BaYMn$_4$P$_4$ (P4/mmm), pressurized to 3 GPa
functional: HSE06
calculated electronic band gap: 0.00 eV

TlCaF$_3$ (Pm-3m)
functional: HSE06
remark: doubtful: two programs disagree under PBEsol
calculated electronic band gap: 5.82 eV